Relaxed structures from a DFT study of Pd at the coincidence interface of Mo(110) with N-terminated TiN(111)

They can include metastable forms and reference structures, such as a clean host or a free molecule. Learned potentials proposed many of the starting structures, and made any amorphous part.

A slab (Mo82N52PdTi39), relaxed in r2SCAN with the first 40 atoms held:
174
Lattice="7.2762 2.5725 0 -1.819 12.8626 0 0 0 32.88" pbc="T T F"
Ti 1.447 0.794 12.41
Ti 2.827 3.326 12.444
Ti 5.783 3.336 12.438
Ti 1.125 11.125 12.406
Ti 4.052 11.103 12.439
Ti 2.544 13.684 12.387
Ti 5.472 13.695 12.376
Ti -0.108 3.313 12.483
Ti 4.223 5.902 12.506
Ti -0.28 8.522 12.495
Ti 5.615 8.504 12.55
Ti 1.272 5.947 12.568
Ti 2.655 8.497 12.605
N 1.364 2.379 13.618
N 4.292 2.438 13.577
N 1.12 12.862 13.637
N 5.439 15.36 13.578
N 2.763 4.922 13.72
N 5.657 4.893 13.733
N -0.326 10.363 13.742
N 4.077 12.933 13.737
N -0.099 4.889 13.768
N 4.308 7.502 13.803
N 2.532 10.395 13.789
N 5.403 10.395 13.829
N 1.118 7.726 13.937
Mo 1.327 3.854 15.044
Mo 4.039 3.883 15.068
Mo 5.771 6.43 15.09
Mo 2.882 6.502 15.072
Mo 1.113 11.383 15.127
Mo 5.624 13.909 15.115
Mo 2.06 1.147 15.241
Mo 6.667 3.719 15.226
Mo -0.511 8.806 15.199
Mo 3.935 11.397 15.161
Mo 2.918 13.994 15.183
Mo 0.17 6.25 15.302
Mo 4.79 8.903 15.285
Mo 2.164 9.014 15.379
N 1.362 2.516 6.519
N 4.303 2.508 6.507
N 5.698 5.094 6.538
N -0.303 10.194 6.533
N 1.09 12.778 6.503
N 4.032 12.771 6.515
N 5.425 15.36 6.5
N -0.176 5.085 6.577
N 2.76 5.092 6.558
N 1.23 7.635 6.587
N 4.164 7.645 6.587
N 2.635 10.193 6.555
N 5.572 10.198 6.574
Ti -0.105 1.63 7.283
Ti 2.834 1.625 7.273
Ti 1.299 4.21 7.33
Ti 4.235 4.208 7.304
Ti -0.384 11.911 7.28
Ti 2.557 11.912 7.297
Ti 5.498 11.915 7.321
Ti 3.952 14.485 7.273
Ti -0.235 6.782 7.385
Ti 2.702 6.784 7.378
Ti 5.639 6.787 7.36
Ti 1.163 9.346 7.35
Ti 4.104 9.35 7.372
N 1.431 0.797 8.808
N 2.82 3.378 8.849
N 5.766 3.375 8.823
N 1.159 11.055 8.845
N 2.554 13.647 8.806
N 5.497 13.635 8.82
N -0.118 3.372 8.877
N 1.287 5.933 8.917
N 4.218 5.938 8.901
N -0.246 8.485 8.899
N 2.691 8.491 8.92
N 5.624 8.498 8.921
N 4.093 11.053 8.874
Ti 1.372 2.464 9.946
Ti 5.439 15.339 9.949
Ti 4.321 2.474 9.95
Ti 5.705 5.049 9.969
Ti 2.761 5.056 10.002
Ti -0.304 10.201 9.984
Ti 2.642 10.196 10.017
Ti 5.59 10.205 10.05
Ti 1.106 12.768 9.954
Ti 4.034 12.773 9.965
Ti -0.167 5.067 10.06
Ti 1.248 7.635 10.095
Ti 4.176 7.643 10.088
N -0.066 1.633 11.197
N 2.874 1.64 11.173
N 4.272 4.204 11.227
N -0.345 11.934 11.176
N 2.589 11.936 11.207
N 5.525 11.935 11.243
N 3.993 14.505 11.169
N 1.328 4.204 11.272
N -0.211 6.778 11.333
N 2.728 6.773 11.337
N 5.67 6.769 11.3
N 1.194 9.359 11.295
N 4.12 9.353 11.33
Mo 2.982 2.509 17.341
Mo 5.73 2.488 17.342
Mo 0.258 2.51 17.378
Mo 2.1 5.074 17.386
Mo 4.807 5.091 17.382
Mo -0.622 12.755 17.378
Mo 2.092 12.764 17.408
Mo 4.813 12.762 17.417
Mo -0.647 5.048 17.471
Mo 1.178 7.625 17.496
Mo 3.91 7.619 17.481
Mo 0.25 10.209 17.453
Mo 2.997 10.231 17.52
Mo 5.721 10.216 17.49
Mo 2.082 1.205 19.625
Mo 1.199 3.766 19.639
Mo 3.924 3.77 19.623
Mo 6.643 3.776 19.612
Mo 2.978 14.066 19.642
Mo 0.276 6.337 19.677
Mo 3.006 6.338 19.665
Mo 5.737 6.335 19.653
Mo -0.662 8.922 19.675
Mo 2.073 8.925 19.694
Mo 4.812 8.917 19.7
Mo -1.579 11.504 19.659
Mo 1.146 11.502 19.67
Mo 3.882 11.503 19.667
Mo 0.268 2.479 21.869
Mo 2.995 2.493 21.868
Mo 5.714 2.487 21.892
Mo 4.827 5.048 21.875
Mo -0.634 5.054 21.876
Mo 2.094 5.053 21.87
Mo 1.177 7.634 21.887
Mo 3.906 7.627 21.88
Mo 0.267 10.229 21.903
Mo 2.987 10.221 21.903
Mo 5.721 10.214 21.89
Mo -0.653 12.793 21.888
Mo 2.076 12.79 21.886
Mo 4.803 12.784 21.884
Mo 2.128 1.218 24.092
Mo 1.162 3.766 24.119
Mo 3.885 3.771 24.116
Mo 6.635 3.753 24.14
Mo 0.27 6.338 24.123
Mo 2.993 6.339 24.119
Mo 5.71 6.346 24.113
Mo -0.628 8.918 24.123
Mo 2.093 8.924 24.132
Mo 4.824 8.919 24.113
Mo -1.559 11.474 24.104
Mo 3.88 11.523 24.148
Mo 2.983 14.063 24.132
Mo 1.147 11.511 24.156
Mo 2.976 2.501 26.196
Mo 5.67 2.546 26.171
Mo 0.23 2.581 26.227
Mo 2.12 5.03 26.241
Mo 0.256 10.119 26.214
Mo 3.019 10.133 26.213
Mo 5.701 10.183 26.235
Mo 4.889 12.788 26.175
Mo -0.645 5.069 26.263
Mo 4.83 5.085 26.251
Mo 1.138 7.614 26.25
Mo 3.886 7.636 26.251
Pd -0.595 12.785 26.282

A slab (Mo83N52PdTi39), relaxed in r2SCAN with the first 40 atoms held:
175
Lattice="7.2762 2.5725 0 -1.819 12.8626 0 0 0 32.88" pbc="T T F"
Ti 1.447 0.794 12.41
Ti 2.827 3.326 12.444
Ti 5.783 3.336 12.438
Ti 1.125 11.125 12.406
Ti 4.052 11.103 12.439
Ti 2.544 13.684 12.387
Ti 5.472 13.695 12.376
Ti -0.108 3.313 12.483
Ti 4.223 5.902 12.506
Ti -0.28 8.522 12.495
Ti 5.615 8.504 12.55
Ti 1.272 5.947 12.568
Ti 2.655 8.497 12.605
N 1.364 2.379 13.618
N 4.292 2.438 13.577
N 1.12 12.862 13.637
N 5.439 15.36 13.578
N 2.763 4.922 13.72
N 5.657 4.893 13.733
N -0.326 10.363 13.742
N 4.077 12.933 13.737
N -0.099 4.889 13.768
N 4.308 7.502 13.803
N 2.532 10.395 13.789
N 5.403 10.395 13.829
N 1.118 7.726 13.937
Mo 1.327 3.854 15.044
Mo 4.039 3.883 15.068
Mo 5.771 6.43 15.09
Mo 2.882 6.502 15.072
Mo 1.113 11.383 15.127
Mo 5.624 13.909 15.115
Mo 2.06 1.147 15.241
Mo 6.667 3.719 15.226
Mo -0.511 8.806 15.199
Mo 3.935 11.397 15.161
Mo 2.918 13.994 15.183
Mo 0.17 6.25 15.302
Mo 4.79 8.903 15.285
Mo 2.164 9.014 15.379
Pd 5.593 8.507 5.274
N 1.366 2.512 6.515
N 4.307 2.511 6.505
N 5.702 5.106 6.545
N -0.298 10.194 6.532
N 5.57 10.223 6.547
N 1.095 12.778 6.501
N 4.031 12.772 6.513
N 5.429 15.362 6.499
N -0.149 5.069 6.55
N 2.768 5.092 6.557
N 1.222 7.63 6.594
N 4.146 7.634 6.555
N 2.644 10.187 6.565
Ti -0.094 1.623 7.296
Ti 2.839 1.623 7.282
Ti 1.32 4.194 7.348
Ti 4.237 4.2 7.318
Ti -0.381 11.915 7.29
Ti 2.556 11.923 7.311
Ti 5.496 11.937 7.34
Ti 3.955 14.489 7.282
Ti -0.21 6.79 7.435
Ti 2.698 6.771 7.401
Ti 5.649 6.753 7.411
Ti 1.154 9.351 7.368
Ti 4.073 9.37 7.429
N 1.43 0.797 8.799
N 2.82 3.379 8.838
N 5.765 3.374 8.816
N 1.159 11.054 8.841
N 2.553 13.644 8.797
N 5.496 13.633 8.811
N -0.12 3.376 8.867
N 1.285 5.938 8.904
N 4.221 5.944 8.892
N -0.244 8.483 8.89
N 2.697 8.493 8.912
N 5.627 8.499 8.911
N 4.096 11.05 8.866
Ti 1.371 2.469 9.956
Ti 4.319 2.478 9.955
Ti 5.705 5.05 9.98
Ti 2.762 5.06 10.016
Ti -0.305 10.202 9.993
Ti 2.641 10.198 10.028
Ti 1.104 12.771 9.958
Ti 4.034 12.773 9.972
Ti 5.439 15.34 9.953
Ti -0.165 5.071 10.075
Ti 1.251 7.636 10.102
Ti 4.18 7.646 10.105
Ti 5.593 10.203 10.069
N -0.066 1.632 11.197
N 2.873 1.64 11.173
N 4.272 4.203 11.228
N -0.345 11.935 11.176
N 2.587 11.937 11.209
N 5.526 11.937 11.245
N 3.992 14.505 11.169
N 1.33 4.202 11.273
N -0.21 6.78 11.337
N 2.73 6.774 11.34
N 5.672 6.769 11.303
N 1.194 9.36 11.299
N 4.119 9.355 11.333
Mo 2.981 2.506 17.338
Mo 5.728 2.489 17.34
Mo 0.258 2.511 17.375
Mo 2.099 5.074 17.388
Mo 4.808 5.091 17.383
Mo -0.624 12.756 17.373
Mo 2.094 12.763 17.407
Mo 4.815 12.762 17.417
Mo -0.645 5.048 17.468
Mo 1.176 7.623 17.494
Mo 3.909 7.619 17.484
Mo 0.254 10.207 17.453
Mo 2.999 10.229 17.519
Mo 5.719 10.215 17.492
Mo 2.083 1.206 19.626
Mo 1.2 3.771 19.638
Mo 3.922 3.774 19.625
Mo 6.641 3.777 19.618
Mo 2.977 14.07 19.646
Mo 0.274 6.337 19.682
Mo 3.008 6.34 19.664
Mo 5.74 6.336 19.656
Mo -0.659 8.916 19.677
Mo 2.078 8.92 19.694
Mo 4.816 8.911 19.696
Mo -1.58 11.501 19.652
Mo 1.145 11.499 19.662
Mo 3.882 11.502 19.678
Mo 0.26 2.484 21.862
Mo 2.982 2.488 21.877
Mo 5.708 2.483 21.882
Mo 2.092 5.046 21.887
Mo -0.637 5.055 21.89
Mo 4.813 5.056 21.865
Mo 1.181 7.629 21.895
Mo 3.909 7.628 21.897
Mo 0.267 10.218 21.882
Mo 2.994 10.209 21.888
Mo 5.723 10.216 21.902
Mo -0.653 12.787 21.865
Mo 2.085 12.805 21.882
Mo 4.815 12.791 21.886
Mo 6.64 3.79 24.05
Mo 2.103 1.184 24.106
Mo 1.193 3.778 24.11
Mo 3.937 3.763 24.126
Mo 0.269 6.346 24.138
Mo 3.004 6.347 24.139
Mo 5.745 6.346 24.149
Mo -0.661 8.917 24.115
Mo 4.809 8.916 24.143
Mo -1.579 11.521 24.117
Mo 1.158 11.485 24.062
Mo 3.865 11.511 24.133
Mo 2.991 14.068 24.146
Mo 2.066 8.92 24.155
Mo 0.358 2.438 26.231
Mo 3.068 2.578 26.19
Mo 2.114 5.065 26.235
Mo 4.879 5.051 26.211
Mo 2.93 10.216 26.214
Mo 5.696 10.202 26.234
Mo 0.17 10.258 26.233
Mo 4.743 12.689 26.197
Mo -0.632 5.05 26.259
Mo 1.17 7.643 26.258
Mo 3.909 7.632 26.257
Mo 0.601 12.759 26.404
Mo 5.366 15.382 26.403

A slab (Mo82N52PdTi39), relaxed in r2SCAN with the first 40 atoms held:
174
Lattice="7.2762 2.5725 0 -1.819 12.8626 0 0 0 32.88" pbc="T T F"
Ti 1.447 0.794 12.41
Ti 2.827 3.326 12.444
Ti 5.783 3.336 12.438
Ti 1.125 11.125 12.406
Ti 4.052 11.103 12.439
Ti 2.544 13.684 12.387
Ti 5.472 13.695 12.376
Ti -0.108 3.313 12.483
Ti 4.223 5.902 12.506
Ti -0.28 8.522 12.495
Ti 5.615 8.504 12.55
Ti 1.272 5.947 12.568
Ti 2.655 8.497 12.605
N 1.364 2.379 13.618
N 4.292 2.438 13.577
N 1.12 12.862 13.637
N 5.439 15.36 13.578
N 2.763 4.922 13.72
N 5.657 4.893 13.733
N -0.326 10.363 13.742
N 4.077 12.933 13.737
N -0.099 4.889 13.768
N 4.308 7.502 13.803
N 2.532 10.395 13.789
N 5.403 10.395 13.829
N 1.118 7.726 13.937
Mo 1.327 3.854 15.044
Mo 4.039 3.883 15.068
Mo 5.771 6.43 15.09
Mo 2.882 6.502 15.072
Mo 1.113 11.383 15.127
Mo 5.624 13.909 15.115
Mo 2.06 1.147 15.241
Mo 6.667 3.719 15.226
Mo -0.511 8.806 15.199
Mo 3.935 11.397 15.161
Mo 2.918 13.994 15.183
Mo 0.17 6.25 15.302
Mo 4.79 8.903 15.285
Mo 2.164 9.014 15.379
N 1.363 2.516 6.519
N 4.303 2.508 6.507
N 5.698 5.094 6.538
N -0.303 10.194 6.533
N 1.09 12.778 6.503
N 4.032 12.771 6.515
N 5.425 15.36 6.5
N -0.176 5.085 6.577
N 2.76 5.092 6.558
N 1.231 7.635 6.588
N 4.165 7.645 6.587
N 2.636 10.193 6.556
N 5.572 10.198 6.574
Ti -0.105 1.63 7.283
Ti 2.834 1.625 7.273
Ti 1.299 4.21 7.331
Ti 4.235 4.208 7.304
Ti -0.384 11.911 7.28
Ti 2.557 11.912 7.297
Ti 5.498 11.915 7.321
Ti 3.953 14.485 7.273
Ti -0.235 6.781 7.385
Ti 2.702 6.784 7.379
Ti 5.639 6.787 7.36
Ti 1.163 9.346 7.35
Ti 4.104 9.349 7.372
N 1.432 0.797 8.807
N 2.82 3.378 8.849
N 5.766 3.375 8.823
N 1.158 11.055 8.845
N 2.554 13.647 8.806
N 5.497 13.635 8.82
N -0.118 3.372 8.877
N 1.287 5.933 8.917
N 4.218 5.938 8.901
N -0.246 8.485 8.899
N 2.692 8.492 8.92
N 5.625 8.498 8.921
N 4.093 11.053 8.874
Ti 1.373 2.464 9.946
Ti 5.439 15.339 9.949
Ti 4.321 2.475 9.951
Ti 5.705 5.049 9.968
Ti 2.761 5.056 10.002
Ti -0.303 10.201 9.984
Ti 2.642 10.196 10.018
Ti 5.59 10.205 10.05
Ti 1.105 12.768 9.954
Ti 4.033 12.773 9.964
Ti -0.167 5.067 10.06
Ti 1.248 7.635 10.095
Ti 4.176 7.643 10.088
N -0.066 1.634 11.197
N 2.874 1.64 11.173
N 4.273 4.204 11.227
N -0.345 11.934 11.176
N 2.589 11.936 11.207
N 5.526 11.935 11.243
N 3.994 14.505 11.169
N 1.328 4.204 11.272
N -0.211 6.778 11.333
N 2.729 6.773 11.338
N 5.67 6.769 11.3
N 1.194 9.359 11.295
N 4.12 9.353 11.33
Mo 2.982 2.51 17.343
Mo 5.732 2.488 17.341
Mo 0.26 2.513 17.374
Mo 2.101 5.076 17.384
Mo 4.809 5.091 17.381
Mo -0.623 12.753 17.376
Mo 2.093 12.761 17.407
Mo 4.813 12.762 17.42
Mo -0.644 5.05 17.472
Mo 1.178 7.626 17.495
Mo 3.91 7.619 17.48
Mo 0.248 10.209 17.454
Mo 2.997 10.23 17.518
Mo 5.721 10.215 17.494
Mo 2.08 1.2 19.606
Mo 1.194 3.764 19.639
Mo 3.926 3.77 19.624
Mo 6.644 3.778 19.613
Mo 5.743 6.344 19.64
Mo 2.978 14.07 19.64
Mo 0.286 6.332 19.69
Mo 3.006 6.338 19.664
Mo -0.659 8.92 19.676
Mo 2.074 8.925 19.695
Mo 4.813 8.916 19.7
Mo -1.585 11.505 19.665
Mo 1.15 11.503 19.671
Mo 3.883 11.505 19.672
Mo 2.972 2.475 21.833
Mo 4.842 5.066 21.834
Mo 0.275 2.48 21.859
Mo 5.687 2.5 21.912
Mo 2.122 5.036 21.896
Mo -0.627 5.057 21.876
Mo 1.179 7.634 21.896
Mo 3.914 7.627 21.882
Mo 0.265 10.226 21.901
Mo 2.991 10.213 21.903
Mo 5.723 10.215 21.889
Mo -0.662 12.787 21.872
Mo 2.072 12.796 21.886
Mo 4.802 12.79 21.886
Mo 2.143 1.236 24.126
Mo 1.148 3.774 24.107
Pd 3.918 3.762 24.09
Mo 6.656 3.765 24.126
Mo 0.275 6.337 24.121
Mo 5.689 6.311 24.123
Mo 2.989 6.37 24.123
Mo -0.647 8.927 24.126
Mo 2.084 8.93 24.138
Mo 4.825 8.918 24.123
Mo -1.548 11.505 24.111
Mo 1.16 11.504 24.141
Mo 3.876 11.498 24.139
Mo 3.001 14.027 24.123
Mo 5.735 2.558 26.138
Mo 2.191 4.963 26.166
Mo -0.631 5.069 26.236
Mo 1.142 7.619 26.241
Mo 3.022 10.14 26.23
Mo 0.208 10.177 26.213
Mo 5.694 10.203 26.246
Mo -0.685 12.795 26.217
Mo 4.852 12.8 26.2
Mo 2.828 2.441 26.324
Mo 0.317 2.487 26.262
Mo 4.884 5.158 26.31
Mo 3.903 7.652 26.255

A slab (Mo83N52PdTi39), relaxed in r2SCAN with the first 40 atoms held:
175
Lattice="7.2762 2.5725 0 -1.819 12.8626 0 0 0 32.88" pbc="T T F"
Ti 1.447 0.794 12.41
Ti 2.827 3.326 12.444
Ti 5.783 3.336 12.438
Ti 1.125 11.125 12.406
Ti 4.052 11.103 12.439
Ti 2.544 13.684 12.387
Ti 5.472 13.695 12.376
Ti -0.108 3.313 12.483
Ti 4.223 5.902 12.506
Ti -0.28 8.522 12.495
Ti 5.615 8.504 12.55
Ti 1.272 5.947 12.568
Ti 2.655 8.497 12.605
N 1.364 2.379 13.618
N 4.292 2.438 13.577
N 1.12 12.862 13.637
N 5.439 15.36 13.578
N 2.763 4.922 13.72
N 5.657 4.893 13.733
N -0.326 10.363 13.742
N 4.077 12.933 13.737
N -0.099 4.889 13.768
N 4.308 7.502 13.803
N 2.532 10.395 13.789
N 5.403 10.395 13.829
N 1.118 7.726 13.937
Mo 1.327 3.854 15.044
Mo 4.039 3.883 15.068
Mo 5.771 6.43 15.09
Mo 2.882 6.502 15.072
Mo 1.113 11.383 15.127
Mo 5.624 13.909 15.115
Mo 2.06 1.147 15.241
Mo 6.667 3.719 15.226
Mo -0.511 8.806 15.199
Mo 3.935 11.397 15.161
Mo 2.918 13.994 15.183
Mo 0.17 6.25 15.302
Mo 4.79 8.903 15.285
Mo 2.164 9.014 15.379
Pd 4.175 5.978 5.256
N 1.371 2.519 6.519
N 4.307 2.522 6.514
N 2.742 5.083 6.527
N 5.726 5.081 6.512
N -0.299 10.195 6.53
N 1.093 12.783 6.501
N 4.036 12.774 6.513
N 5.428 15.358 6.497
N -0.185 5.08 6.584
N 1.238 7.63 6.595
N 4.161 7.672 6.559
N 2.634 10.196 6.553
N 5.576 10.199 6.573
Ti -0.085 1.617 7.302
Ti 2.835 1.619 7.289
Ti -0.379 11.911 7.288
Ti 2.559 11.918 7.305
Ti 5.501 11.92 7.329
Ti 3.963 14.48 7.287
Ti 1.295 4.199 7.355
Ti 4.246 4.176 7.355
Ti -0.244 6.788 7.402
Ti 2.672 6.808 7.437
Ti 5.662 6.797 7.41
Ti 1.162 9.358 7.362
Ti 4.1 9.372 7.389
N 1.431 0.799 8.798
N 2.822 3.384 8.84
N 5.764 3.38 8.813
N 1.157 11.054 8.837
N 2.553 13.648 8.8
N 5.494 13.637 8.812
N -0.119 3.375 8.865
N 1.292 5.935 8.91
N 4.22 5.939 8.893
N -0.246 8.485 8.892
N 2.694 8.487 8.909
N 5.625 8.495 8.91
N 4.092 11.052 8.864
Ti 1.373 2.472 9.96
Ti 4.321 2.48 9.959
Ti 2.765 5.062 10.025
Ti 5.707 5.057 9.99
Ti -0.307 10.202 9.989
Ti 2.641 10.196 10.026
Ti 1.104 12.772 9.957
Ti 4.033 12.773 9.968
Ti 5.439 15.346 9.956
Ti -0.163 5.07 10.069
Ti 1.247 7.636 10.103
Ti 4.179 7.643 10.104
Ti 5.589 10.204 10.058
N -0.064 1.633 11.198
N 2.875 1.639 11.175
N 4.274 4.204 11.23
N -0.346 11.935 11.176
N 2.587 11.936 11.207
N 5.526 11.936 11.242
N 3.993 14.503 11.169
N 1.329 4.205 11.276
N -0.212 6.781 11.337
N 2.729 6.775 11.34
N 5.672 6.771 11.303
N 1.192 9.36 11.296
N 4.119 9.355 11.331
Mo 2.981 2.506 17.338
Mo 5.728 2.489 17.34
Mo 0.259 2.511 17.375
Mo 2.099 5.073 17.388
Mo 4.807 5.091 17.383
Mo -0.624 12.755 17.373
Mo 2.094 12.763 17.407
Mo 4.815 12.762 17.417
Mo -0.646 5.048 17.468
Mo 1.176 7.623 17.494
Mo 3.908 7.618 17.484
Mo 0.254 10.207 17.453
Mo 2.999 10.229 17.519
Mo 5.719 10.215 17.492
Mo 2.083 1.206 19.626
Mo 1.2 3.771 19.638
Mo 3.922 3.774 19.625
Mo 6.641 3.776 19.618
Mo 2.977 14.069 19.646
Mo 0.274 6.337 19.682
Mo 3.008 6.34 19.664
Mo 5.739 6.336 19.655
Mo -0.659 8.916 19.677
Mo 2.078 8.92 19.694
Mo 4.816 8.911 19.696
Mo -1.58 11.501 19.652
Mo 1.145 11.498 19.662
Mo 3.882 11.502 19.678
Mo 0.26 2.484 21.862
Mo 2.982 2.488 21.877
Mo 5.708 2.482 21.882
Mo 2.092 5.046 21.887
Mo -0.637 5.055 21.89
Mo 4.813 5.055 21.865
Mo 1.181 7.628 21.895
Mo 3.909 7.628 21.897
Mo 0.266 10.218 21.882
Mo 2.994 10.208 21.888
Mo 5.723 10.216 21.902
Mo -0.653 12.787 21.865
Mo 2.085 12.804 21.882
Mo 4.815 12.791 21.886
Mo 2.104 1.186 24.104
Mo 1.192 3.777 24.11
Mo 3.937 3.762 24.126
Mo 6.64 3.79 24.05
Mo 0.269 6.345 24.138
Mo 3.003 6.346 24.139
Mo 5.745 6.345 24.149
Mo -0.661 8.916 24.115
Mo 4.808 8.915 24.143
Mo -1.579 11.523 24.119
Mo 1.159 11.485 24.061
Mo 3.865 11.51 24.133
Mo 2.991 14.068 24.146
Mo 2.066 8.92 24.155
Mo 0.357 2.435 26.23
Mo 3.066 2.574 26.188
Mo 2.113 5.064 26.235
Mo 4.878 5.051 26.21
Mo 2.929 10.215 26.214
Mo 5.694 10.201 26.235
Mo 0.168 10.256 26.234
Mo 4.742 12.685 26.199
Mo -0.633 5.049 26.259
Mo 1.17 7.642 26.258
Mo 3.908 7.631 26.257
Mo 0.598 12.756 26.402
Mo 5.363 15.378 26.404

A slab (Mo83N52PdTi39), relaxed in r2SCAN with the first 40 atoms held:
175
Lattice="7.2762 2.5725 0 -1.819 12.8626 0 0 0 32.88" pbc="T T F"
Ti 1.447 0.794 12.41
Ti 2.827 3.326 12.444
Ti 5.783 3.336 12.438
Ti 1.125 11.125 12.406
Ti 4.052 11.103 12.439
Ti 2.544 13.684 12.387
Ti 5.472 13.695 12.376
Ti -0.108 3.313 12.483
Ti 4.223 5.902 12.506
Ti -0.28 8.522 12.495
Ti 5.615 8.504 12.55
Ti 1.272 5.947 12.568
Ti 2.655 8.497 12.605
N 1.364 2.379 13.618
N 4.292 2.438 13.577
N 1.12 12.862 13.637
N 5.439 15.36 13.578
N 2.763 4.922 13.72
N 5.657 4.893 13.733
N -0.326 10.363 13.742
N 4.077 12.933 13.737
N -0.099 4.889 13.768
N 4.308 7.502 13.803
N 2.532 10.395 13.789
N 5.403 10.395 13.829
N 1.118 7.726 13.937
Mo 1.327 3.854 15.044
Mo 4.039 3.883 15.068
Mo 5.771 6.43 15.09
Mo 2.882 6.502 15.072
Mo 1.113 11.383 15.127
Mo 5.624 13.909 15.115
Mo 2.06 1.147 15.241
Mo 6.667 3.719 15.226
Mo -0.511 8.806 15.199
Mo 3.935 11.397 15.161
Mo 2.918 13.994 15.183
Mo 0.17 6.25 15.302
Mo 4.79 8.903 15.285
Mo 2.164 9.014 15.379
Pd 1.139 11.011 5.239
N 1.361 2.518 6.515
N 4.312 2.508 6.505
N 5.704 5.093 6.535
N -0.322 10.179 6.505
N 2.663 10.175 6.527
N 1.092 12.808 6.477
N 4.025 12.766 6.523
N 5.436 15.353 6.508
N -0.173 5.085 6.574
N 2.765 5.092 6.555
N 1.234 7.644 6.593
N 4.168 7.64 6.583
N 5.58 10.198 6.574
Ti -0.104 1.639 7.296
Ti 2.833 1.648 7.29
Ti 1.303 4.212 7.337
Ti 4.239 4.21 7.312
Ti -0.407 11.935 7.334
Ti 2.577 11.923 7.348
Ti 5.494 11.902 7.347
Ti 3.947 14.489 7.293
Ti -0.234 6.772 7.396
Ti 2.713 6.776 7.389
Ti 5.645 6.783 7.366
Ti 1.174 9.309 7.406
Ti 4.123 9.334 7.388
N 1.435 0.79 8.798
N 2.82 3.374 8.838
N 5.767 3.371 8.816
N 1.16 11.057 8.837
N 2.556 13.643 8.799
N 5.503 13.635 8.816
N -0.118 3.368 8.867
N 1.287 5.933 8.91
N 4.217 5.938 8.892
N -0.243 8.491 8.89
N 2.687 8.497 8.908
N 5.624 8.5 8.91
N 4.09 11.058 8.863
Ti 1.372 2.465 9.956
Ti 4.32 2.478 9.959
Ti 2.759 5.054 10.006
Ti 5.703 5.05 9.975
Ti -0.3 10.205 10.003
Ti 2.644 10.2 10.031
Ti 1.108 12.771 9.969
Ti 4.038 12.777 9.975
Ti 5.439 15.344 9.958
Ti -0.169 5.066 10.062
Ti 1.246 7.634 10.1
Ti 4.176 7.644 10.094
Ti 5.591 10.206 10.059
N -0.068 1.634 11.198
N 2.874 1.641 11.175
N 4.272 4.204 11.226
N -0.344 11.936 11.18
N 2.591 11.937 11.211
N 5.527 11.936 11.246
N 3.994 14.507 11.173
N 1.327 4.203 11.271
N -0.211 6.777 11.334
N 2.728 6.771 11.337
N 5.669 6.769 11.299
N 1.196 9.359 11.297
N 4.12 9.353 11.331
Mo 2.982 2.507 17.338
Mo 5.729 2.489 17.34
Mo 0.259 2.512 17.375
Mo 2.1 5.074 17.388
Mo 4.808 5.091 17.383
Mo -0.623 12.756 17.373
Mo 2.095 12.763 17.407
Mo 4.816 12.762 17.417
Mo -0.645 5.048 17.469
Mo 1.177 7.623 17.494
Mo 3.909 7.619 17.484
Mo 0.255 10.208 17.453
Mo 3 10.229 17.519
Mo 5.719 10.215 17.492
Mo 2.084 1.207 19.626
Mo 1.201 3.772 19.638
Mo 3.923 3.775 19.625
Mo 6.642 3.777 19.618
Mo 2.978 14.07 19.646
Mo 0.275 6.338 19.682
Mo 3.009 6.341 19.664
Mo 5.741 6.337 19.656
Mo -0.658 8.916 19.677
Mo 2.079 8.921 19.694
Mo 4.817 8.912 19.697
Mo -1.579 11.502 19.652
Mo 1.146 11.499 19.662
Mo 3.883 11.502 19.678
Mo 0.262 2.485 21.862
Mo 2.984 2.489 21.877
Mo 5.71 2.483 21.882
Mo 2.094 5.047 21.887
Mo -0.636 5.056 21.89
Mo 4.815 5.056 21.865
Mo 1.182 7.629 21.895
Mo 3.91 7.629 21.897
Mo 0.268 10.219 21.882
Mo 2.996 10.209 21.888
Mo 5.724 10.217 21.902
Mo -0.652 12.788 21.865
Mo 2.086 12.805 21.882
Mo 4.816 12.792 21.886
Mo 6.642 3.791 24.05
Mo 2.105 1.186 24.104
Mo 1.194 3.778 24.11
Mo 3.939 3.763 24.126
Mo 0.271 6.347 24.138
Mo 3.005 6.347 24.139
Mo 5.747 6.346 24.149
Mo -0.659 8.917 24.115
Mo 4.81 8.917 24.143
Mo -1.577 11.523 24.118
Mo 1.16 11.486 24.061
Mo 3.867 11.511 24.133
Mo 2.992 14.069 24.146
Mo 2.067 8.921 24.155
Mo 0.359 2.437 26.231
Mo 3.069 2.575 26.189
Mo 2.115 5.066 26.235
Mo 4.88 5.052 26.21
Mo 2.932 10.216 26.215
Mo 5.697 10.202 26.235
Mo 0.172 10.257 26.235
Mo 4.746 12.686 26.198
Mo -0.631 5.05 26.26
Mo 1.172 7.643 26.257
Mo 3.911 7.632 26.258
Mo 0.602 12.758 26.402
Mo 5.367 15.38 26.404
